DFT results

We ran ωB97M-V//r2SCAN+rVV10 on HBr/hydroxylated m-ZrO2(-111), bridging OH density 4.5 nm⁻² (coverage 0.75 per nm², reacted: split into Br (on Zr) and H (on O), 1 Br-H bond opened) (remark: not checked against measurements; other products may be lower) and found that its reactive adsorption energy from the gas (negative if exothermic) is -1.92 eV. We ran LAK ΔSCF on r2SCAN geometries on an O atom (neighbours Ga at 1.85 Å (which has 4 O), Ga at 1.89 Å (3 O), In at 2.21 Å (5 O), In at 2.58 Å (5 O); 3.02 Å from the defect) at interstitial H (charge -1; as H on metal; nearest metals Ga at 1.5 Å, Ga at 3.2 Å and In at 4.0 Å) in underdense amorphous InGaZnO4 of density 4.75 g/cm³ (remark: not checked against measurements; a learned potential made the glass; usually not the lowest form at this charge; without the cell's charged background, about 0.2 eV higher per unit of positive charge) and found that its core-level O 1s binding-energy shift (relative to its element's mean in the defect-free film) is 0.18 eV. We ran PBEsol + Landauer transport on the Cu(111)/ZrSi2(001) (fcc/C49) heterointerface (lower crystal first, 19:4 ratio of surface cells, max. strain 2.4%, 1° between close-packed directions of adjacent crystals) (remark: the same calculation in r2SCAN missed its lab check on sharp joins of pure metals; an idealized interface; may not be converged) and found that its specific resistance is 5.07 fΩ m², its mean electron reflection probability (incident from the lower Cu) is 87.0 %, its mean electron reflection probability (incident from the upper ZrSi2) is 60.7 % and its Landauer conductance per area is 0.1456 ×10¹⁵ S/m². We ran r2SCAN molecular dynamics on one impact of a neutral 25 eV Ar atom on rearranged form of amorphous SiO2 with F (incident along the normal, on a line that passes 0.81 Å from F at the top and 1.47 Å from Si 1.3 Å below the top, slab at 0 K, depths below the host's highest atom, negative above it) (remark: one trajectory, not a mean; a learned potential made the glass) and found that its distance from the projectile to its nearest atom (at 1.2 fs) is 3.22 Å, its distance from the projectile to its nearest atom (at 7.1 fs) is 2.59 Å, its distance from the projectile to its nearest atom (at 13.1 fs) is 2.00 Å, its distance from the projectile to its nearest atom (at 19.6 fs) is 1.62 Å, its distance from the projectile to its nearest atom (at 21.1 fs) is 1.62 Å and its distance from the projectile to its nearest atom (at 27.9 fs) is 1.93 Å. When the C–vacancy complex (C(N)–V(O)) in sinoite (Si2N2O) (charge -1, atom: N with 3 Si at 1.70 to 1.75 Å, 2.8 Å from the defect) is calculated with HSE06 ΔSCF on r2SCAN geometries (remark: such values missed their lab check), the core-level N 1s binding-energy shift (relative to the perfect crystal) is -0.96 eV. We ran ωB97M-V//PBE0-D3(BJ) on gaseous MoOCl3 (N2 bath gas at 100 Pa, reactant at 10 Pa) (remark: not checked against measurements; a ground state's spin is unsure) and found that its log10 of the equilibrium fraction of formula units that are monomers (100 °C) is -0.5, its log10 of the equilibrium fraction of formula units that are monomers (200 °C) is 0.0, its log10 of the equilibrium fraction of formula units that are monomers (300 °C) is 0.0 and its log10 of the equilibrium fraction of formula units that are monomers (400 °C) is 0.0. When Ge migration by the vacancy mechanism in wurtzite AlN in P63mc (path: the lowest for long-range travel within one plane, on Al's site, paired with a vacancy of Al, charge -2) is calculated with PBEsol (remark: a rival form or path lies close; not checked against measurements), the migration volume (positive if pressure raises the barrier) is -1.7 Å³, the slope of the migration barrier with tensile biaxial strain in the (001) plane is 91 meV/%, the slope of the migration barrier with tensile strain under uniaxial stress along [100] (minimum over orientations) is -22 meV/% and the slope of the migration barrier with tensile strain under uniaxial stress along [100] (maximum over orientations) is 139 meV/%. When the splitting of surface-bound SiH2I into surface-bound SiHI and one hydrogen adatom on the nickel/silicon-terminated (010) face of NiSi (b the shortest axis, c the longest) is calculated with r2SCAN+rVV10//rev-vdW-DF2 (remark: the same calculation in rev-vdW-DF2 missed its lab check; the barrier may be too low, as DFT didn't follow the whole path), the activation barrier from the adsorbed reactant is 0.28 eV.